Simulation summary

crystal; space group; case; functional; result
hexagonal ScNiSi; P-62m, No. 189; -; DFT-LDA; density of states within about 0.2 eV of the Fermi level 0.382 states/eV per atom
Sn4S5; I4/m; +2.4% biaxial strain in the (110) plane; GGA-PBEsol; "density of states within about 0.2 eV of the Fermi level 0.438 states/eV per atom; energy relative to the unstrained cell 7.510 meV/atom; mean in-plane stress, positive in tension 2.022 GPa"
tetragonal AgCu2AuSn2; I4mm, No. 107; shear strain of +5.4% between the [110] and [001] directions; vdW-DF-cx; "density of states within about 0.2 eV of the Fermi level 0.310 states/eV per atom; energy relative to the unstrained cell 2.042 meV/atom; shear stress 0.613 GPa"
A15 Nb3Ge; -; +1.5% strain along [110], no Poisson relaxation; GGA-PBEsol; "density of states within about 0.2 eV of the Fermi level 1.379 states/eV per atom; energy relative to the unstrained cell 2.475 meV/atom; uniaxial stress, positive in tension 3.678 GPa"
CoPt4Ni; P4/mmm; +0.75% uniaxial strain along [100]; DFT-LDA; "density of states within about 0.2 eV of the Fermi level 1.413 states/eV per atom; spin polarisation near the Fermi level -30.96 %; largest spin moment on one atom 1.858 μB"
tetragonal CaRu2GeAs; I4mm, No. 107; in the unit cell of SrRu2GeAs; HISS; density of states within about 0.2 eV of the Fermi level 0.359 states/eV per atom
cubic PtLiAgSb; F-43m, No. 216; in the unit cell of PtPdAgSb; HISS+SOC; "density of states within about 0.2 eV of the Fermi level 0.258 states/eV per atom; mean Fermi velocity 9.308 10⁵ m/s"
orthorhombic Sn2GeSi; Pmm2, No. 25; -0.75% isotropic strain within the (001) plane; r²SCAN; "density of states within about 0.2 eV of the Fermi level 0.034 states/eV per atom; energy relative to the unstrained cell 1.006 meV/atom; mean in-plane stress, positive in tension -0.780 GPa"